HgSe2Zn, thin (100)-oriented layer, ~11 Å thick ({10-10} of the parent hexagonal lattice) by PBEsol+D3(BJ) -> ionization potential 5.41 eV
tetragonal Sn2Ta(101) [I4/mcm, tetragonal], 8.6 Å slab by PBEsol -> density of states within about 0.2 eV of the Fermi level 0.607 states/eV per atom
monoclinic Al2Cs2P2S(010) [C2/m, monoclinic], 9.9 Å slab by HISS+SOC (remark: doubtful: it includes the strain energy of another functional's geometry) -> surface energy 0.44 J/m²
tetragonal Ag12Al3In [P4/mmm, tetragonal], neutral silver vacancy (V_Ag) (site 1 of 5), periodic cell with 32 atoms by r²SCAN+D4+SOC -> density of states within about 0.4 eV of the Fermi level 0.310 states/eV per atom